DFT results

compound, system, functional, remark, result
Si(100)-2×1 with the dangling bond of every dimer atom saturated by one Cl, "etch step (*O)2(*SiCl)SiCl + HCl(g) → (*O)(*SiCl)SiCl2 + *OH (HCl breaking the Si-O back bond; O inserted in two of its back bonds), simulation cell of 1.18 nm²", transition-state theory on r²SCAN+rVV10, this method missed its lab check on barriers, common logarithm of the rate in s⁻¹ per empty site for crossing the barrier from the gas at 1 Torr and 25 °C -19.2; common logarithm of the rate in s⁻¹ per empty site for crossing the barrier from the gas at 1 Torr and 250 °C -9.8; common logarithm of the rate in s⁻¹ per empty site for crossing the barrier from the gas at 1 Torr and 600 °C -4.7; common logarithm of the rate coefficient in s⁻¹ for crossing the barrier from the adsorbed state at 25 °C -13.6; common logarithm of the rate coefficient in s⁻¹ for crossing the barrier from the adsorbed state at 250 °C -3.4
α-cristobalite SiO2(101) with 4.9 F per nm², "ligand transfer F* + Ga(CH3)3 → CH3* + GaF(CH3)2, which hands CH3 to a top Si atom (originally bonded to 3 O and 1 F), 1.63 nm² cell", transition-state theory on RPBE//r²SCAN+rVV10, r2SCAN+rVV10 missed its lab check on barriers, "log10 of the pseudo-first-order rate constant in s⁻¹ per free site, from the gas at 1 Torr and 150 °C -19.1; log10 of the pseudo-first-order rate constant in s⁻¹ per free site, from the gas at 1 Torr and 250 °C -15.6; log10 of the pseudo-first-order rate constant in s⁻¹ per free site, from the gas at 1 Torr and 350 °C -13.1"